Calculated properties

With PBEsol, we obtain for hexagonal MoN [P6_3/mmc] a lattice constant a of 2.829 Å, a lattice constant c of 11.29 Å, a density of 9.328 g/cm³, a mean distance to the nearest neighbour of 2.144 Å and a shortest distance between two atoms of 2.129 Å. Measurements on MoN (phase not stated) find a density of 9180 kg/m³.
With PBEsol, we obtain for rhombohedral ordered InP0.8Sb0.2 [R3m] a lattice constant a of 4.242 Å, a lattice constant c of 52.21 Å, a density of 5.018 g/cm³, a mean distance to the nearest neighbour of 2.568 Å and a shortest distance between two atoms of 2.529 Å.
Calculations on trigonal ordered InAs0.5P0.5 [P3m1] with r2SCAN yield a lattice constant a of 4.238 Å, a lattice constant c of 6.966 Å, a density of 5.143 g/cm³, a mean distance to the nearest neighbour of 2.583 Å and a shortest distance between two atoms of 2.566 Å.
Calculations on Ta substituting for Nb (site 2 of 2) in NaLiNb2O6 [R3] (1 in 8) with PBE yield a lattice constant a of 5.392 Å, a lattice constant c of 13.98 Å, a mean distance from the doped site to its 3 nearest neighbours of 1.917 Å and a change in volume per atom of -0.177 %.
With PBE, we obtain for Ge substituting for P (site 3 of 6) in TaNbP2 [Imm2] (8.33% Ge) a lattice constant a of 3.359 Å, a lattice constant b of 3.338 Å, a lattice constant c of 34.51 Å, a mean distance from the doped site to its 6 nearest neighbours of 2.586 Å and a change in volume per atom of 1.062 %.
With rev-vdW-DF2, we obtain for an aluminum-for-tin substitution in orthorhombic SnSe [Pnma] (25% Al-doped) a lattice constant a of 10.51 Å, a lattice constant b of 3.959 Å, a lattice constant c of 5.087 Å, a mean distance from the doped site to its 3 nearest neighbours of 2.560 Å and a change in volume per atom of -3.260 %.
Calculations on monoclinic Bi3SbSeTe5 [Cm] with PBE+D3(BJ) yield a lattice constant a of 20.21 Å, a lattice constant b of 4.318 Å, a lattice constant c of 7.474 Å, a density of 7.523 g/cm³, a mean distance to the nearest neighbour of 3.010 Å and a β of the conventional cell of 97.12 °.
Calculations on an antimony-for-sulfur substitution (6-fold site) in rhombohedral ScAgS2 [R3m] (1-in-14 replacement) with PBE yield a lattice constant a of 3.798 Å, a lattice constant c of 20.71 Å, a mean distance from the doped site to its 6 nearest neighbours of 2.878 Å and a change in volume per atom of 2.098 %.
Calculations on an arsenic-for-sulfur substitution (site 3 of 7) in monoclinic ordered SnS1.75Se0.25 [Cm] (14.3% As-doped) with r²SCAN+D3(BJ) yield a lattice constant a of 24.17 Å, a lattice constant b of 3.678 Å, a lattice constant c of 6.564 Å, a mean distance from the doped site to its 3 nearest neighbours of 2.749 Å and a change in volume per atom of -2.083 %.
With PBEsol, we obtain for TaNbCo6 [P-6m2] a lattice constant a of 5.098 Å and a lattice constant c of 4.093 Å.
Calculations on orthorhombic MoTiSi4 [F222] with PBE yield a lattice constant a of 4.690 Å, a lattice constant b of 8.279 Å, a lattice constant c of 8.566 Å, a density of 5.116 g/cm³, a mean distance to the nearest neighbour of 2.518 Å and a mean distance from Mo to its 10 nearest neighbours of 2.668 Å.
With PBEsol, we obtain for cubic InAgAu [F-43m] a lattice constant a of 6.374 Å, a density of 10.76 g/cm³, a mean distance to the nearest neighbour of 2.760 Å and a shortest distance between two atoms of 2.760 Å.